{"formula": "orthorhombic CoRuMoNb", "sg": "Pmmm", "case": "-1.2% biaxial strain parallel to (001)", "xc": "PBE", "a-axis lattice constant [angstrom]": 3.673, "cell parameter along the b axis [angstrom]": 3.874, "lattice constant c [angstrom]": 4.025, "density [g/cc]": 10.12, "average nearest-neighbor distance ⟨dNN⟩ [angstrom]": 2.669, "distance from cobalt to the closest atom in its first coordination shell [angstrom]": 2.669}
{"formula": "HfTiSe2Te2", "sg": "P3m1", "case": "-0.5% biaxial strain in the (0001) plane", "xc": "r2SCAN", "computed bandgap energy [eV]": 0.00}
{"formula": "rhombohedral AlScGaInS6", "sg": "R3", "xc": "SevenNet-l3i5 (machine-learned potential)", "elastic stiffness coefficient c44 [GPa]": 24.45, "Poisson's ratio (Voigt–Reuss–Hill average)": 0.345, "polycrystalline longitudinal sound velocity [km s⁻¹]": 5.718, "S-wave velocity of the polycrystalline material [km s⁻¹]": 2.780, "Debye temperature (elastic) [K]": 342.4}
{"formula": "orthorhombic WTiSi4", "sg": "Amm2", "case": "-1.2% strain applied along the [001] axis", "xc": "MACE-MPA-0 (machine-learned potential)", "remark": "doubtful: it relaxed to a cell whose proportions differ from the given one's by over 8%", "average volume per atom [Å3/atom]": 13.7}
{"formula": "Rh3Si2", "sg": "P-3m1", "case": "+3% biaxial strain in the (10-10) plane, other dimensions held", "xc": "MACE-MPA-0 (machine-learned potential)", "E_strain [meV atom⁻¹]": 31.96, "average of the two in-plane principal stresses (tension taken as positive) [GPa]": 11.12}
{"formula": "3C-GeC", "case": "+2% biaxial strain parallel to (001)", "xc": "GFN1-xTB (tight binding)", "CBM effective mass [m_0]": 0.33}
{"formula": "Cr3NiAl2C", "sg": "Fd-3m", "xc": "PBE", "net spin moment [μB/atom]": 0.49}
{"formula": "Ba3AsPO8", "sg": "R3m", "case": "+1.5% uniaxial strain along [0001]", "xc": "PET-OMat-S (machine-learned potential)", "E_strain [meV atom⁻¹]": 1.116, "stress along the uniaxial loading direction (positive for tension) [GPa]": 1.457}